First-principles data

| formula | case | functional | remark | ⟨q_Bader⟩ of cations in cation layer 7 (numbered from the surface that P points to) [e] | ⟨q_Bader⟩ of cations in cation layer 8 (numbered from the surface that P points to) [e] |
|---|---|---|---|---|---|
| free-standing (101) slab of polar orthorhombic (Pca21) ZrO₂ with 8 cation layers | polarization along c, NH₃ adsorbed on both sides, 3 per side per 37 Å² surface cell | r²SCAN+rVV10 | not checked against measurements; it may have no barrier to the lower form; only metastable | 2.68 | 2.64 |
| free-standing (111) slab of polar orthorhombic (Pca21) Hf₀.₅Zr₀.₅O₂ with 8 cation layers | spontaneous polarization along c, Hf/Zr/Hf/Zr plane sequence, bare slab | r²SCAN+rVV10 | not checked against measurements | 2.68 | 2.64 |